orthorhombic Pb4SeTeS2 (space group Cmmm) by B1WC (remark: doubtful: it includes the strain energy of another functional's geometry) → E_mix (ref. Pb4SeTe3 and Pb4SeS3, both Cmmm) 42.34 meV/atom